First-principles data

Calculations on Ru₂B₃C (space group Pmn2₁, No. 31) with PBE yield a calculated electronic band gap of 0.00 eV.
With PBE+D3(BJ), we obtain for ordered Sn₀.₂₅Ge₀.₆₂₅Si₀.₁₂₅ (space group Pm, No. 6) ([100] axis strained uniaxially by +3%) a calculated electronic band gap of 0.00 eV.
With PBEsol, we obtain for CdFeSSe (space group Cm, No. 8) a calculated electronic band gap of 0.00 eV.
With r2SCAN, we obtain for cubic lithium bismuthide (space group Fm3̄m, No. 225) ([111] axis strained uniaxially by -0.75%) a calculated electronic band gap of 0.75 eV. As measured, unstrained Li3Bi (Fm-3m) has a band gap of 0.7 eV (thermal gap).
Calculations on antiperovskite lithium oxybromide with GW (G0W0 from PBE) yield a calculated electronic band gap of 6.38 eV.
With revPBE, we obtain for PtNiGeSi (space group Pmn2₁, No. 31) a calculated electronic band gap of 0.00 eV.
With PBE, we obtain for MnRuAs (space group P-62m) (+3% biaxial strain in the (0001) plane) a calculated electronic band gap of 0.00 eV.
With rSCAN, we obtain for Sc₂PbHfO₆ (space group R3̄, No. 148) (at p = 3 GPa) a calculated electronic band gap of 3.62 eV.
Calculations on Al₃As₂Sb (space group C222, No. 21) with PBE yield a calculated electronic band gap of 0.87 eV.
With HSE06@PBE, we obtain for Ge₂N₂O (space group Cmc2₁, No. 36) a calculated electronic band gap of 4.29 eV.
With B3LYP, we obtain for Ag₂Cu₂OS (space group Cmm2, No. 35) ([100] axis strained uniaxially by -2%) a calculated electronic band gap of 2.19 eV.
With PBE, we obtain for PtIrGeSi (space group P4mm, No. 99) a calculated electronic band gap of 0.00 eV.
Calculations on wurtzite AlAs (space group P63mc) (+3% biaxial strain in the (0001) plane) with PBE+D2 yield a calculated electronic band gap of 1.12 eV. As measured, unstrained AlAs (zincblende, F-43m) has a band gap of 2.15 eV (300 K, indirect).
Calculations on diamond (carbon) with HSE06@PBE yield a calculated electronic band gap of 5.22 eV. In experiments on it, the band gap is 5.45 eV (diamond).
With B3LYP, we obtain for LaTiNO₂ (space group Pmma, No. 51) a calculated electronic band gap of 2.21 eV.
Calculations on ScAlAs₂ (space group P3m1, No. 156) (at p = 4 GPa) with HSEsol yield a calculated electronic band gap of 2.19 eV.
With AM05, we obtain for ZnP4 (space group P21/c) (remark: doubtful: the gap is so narrow that the bands may be crossed or inverted) a calculated electronic band gap of 0.09 eV.
With GLLB-SC, we obtain for Ca₂SrTi₃O₉ (space group Amm2, No. 38) ([100] axis strained uniaxially by -1.5%) a calculated electronic band gap of 4.32 eV.
With PBEsol+D3(BJ), we obtain for ordered In₀.₅Ga₀.₅S₀.₅Se₀.₅ (space group R3m, No. 160) (biaxially strained by -0.8% in the (0001) plane) a calculated electronic band gap of 0.84 eV.
With PBEsol, we obtain for LaSiGeTaO₈ (space group I4̄m2, No. 119) (biaxially strained by +0.75% in the (100) plane) a calculated electronic band gap of 2.97 eV.
With PBEsol, we obtain for FeNiP2S6 (space group C2) a calculated electronic band gap of 0.00 eV.
With r2SCAN+rVV10, we obtain for nickel oxide (space group P4/nmm, No. 129) a calculated electronic band gap of 0.00 eV. In the lab, NiO (NaCl type, Fm-3m) shows a band gap of 4.0 eV.
Calculations on ordered Sn₀.₅Ge₀.₅Se (space group Pm, No. 6) (under +3.6% shear between [001] and [010]) with PBEsol0 (remark: doubtful: the step to a band edge, which was taken from another method's bands, may not hold here) yield a calculated electronic band gap of 0.91 eV.
With HSE06, we obtain for 33R-silicon carbide ([0001] axis strained uniaxially by +1.6%) a calculated electronic band gap of 2.82 eV. When unstrained SiC (33R, R3m) is measured, the band gap is 3.0 eV.